{"formula": "pristine NiAl(110)", "case": "I atom (bonded to Ni and Al of the surface) of reacted SiI4 (split into Si (on Al and Ni) and 4 × I (on Al and Ni)), adsorbed at an areal density of 1.08/nm²", "xc": "r²SCAN+rVV10", "remark": "other products may be lower", "bond length I-Ni (to the surface) [Å]": 2.60, "bond length I-Al (to the surface) [Å]": 2.97, "height above the adsorbate-free surface's top heavy atom [Å]": 2.4}